Simulation summary

clean Ru(0001) vs. SiOCH modelled as methylated a-SiO2 with 2.8 Si-CH3/nm² and 1.4 OH/nm², initial uptake of (benzene)(1,3-cyclohexadiene)ruthenium after the inhibitor acetic acid (100 Pa; a full layer wherever it stays), p_precursor = 10 Pa by transition-state theory on rev-vdW-DF2//r²SCAN+rVV10 (no better than guessing on published processes) (remark: this method missed its lab check on sticking probabilities; first steps on ideal surfaces, not a film's selectivity; one patch of a glass that a learned potential made; the limits are for a further step that takes 1 s or no time; the slab may have a lower form; this approach missed its lab check on selectivity; uptake on Ru(0001) is rough; uptake on SiOCH is rough) => lower limit of log10 of the uptake rate on Ru(0001) over that on SiOCH (150 °C) -11.6, lower limit of log10 of the uptake rate on Ru(0001) over that on SiOCH (250 °C) -9.0, lower limit of log10 of the uptake rate on Ru(0001) over that on SiOCH (350 °C) -7.3, upper limit of log10 of the uptake rate on Ru(0001) over that on SiOCH (150 °C) -8.0, upper limit of log10 of the uptake rate on Ru(0001) over that on SiOCH (250 °C) -3.5, upper limit of log10 of the uptake rate on Ru(0001) over that on SiOCH (350 °C) -0.6